1. SiFN(CH3)2 adsorbed on Si/Ti-terminated C54-TiSi2(131) (axes a < b < c): rev-vdW-DF2 net Bader charge of the adsorbate -0.45 e, work function change upon adsorption at one adsorbate per 1.11 nm² -0.43 eV, highest unscaled harmonic adsorbate frequency ω_max 3012 cm^-1